Simulation summary

Crystal; Space group; Case; Functional; Result; experiment
LiFeO2 (lithium iron dioxide); I41/amd; Zn-for-Fe substitution (Zn_{Fe}), 1 in every 8 substituted; DFT (PBEsol); "density of electronic states g(E) within roughly 0.4 eV on either side of the Fermi level 0.596 states/eV per atom; degree of spin polarisation around E_F -59.19 %; total spin moment m_s of the cell 18.69 Bohr magnetons; maximum local spin moment 2.619 Bohr magnetons"; -
B1 magnesium selenide; -; (110) surface plane, 9.7 Å slab; PBEsol+D3; calculated band gap E_g 0.76 eV; bulk MgSe (zincblende, F-43m): band gap = 4.0 eV